Calculated properties

HSE06 run on Fr2SeBr4 (I4/mmm) finished: calculated band gap = 2.92 eV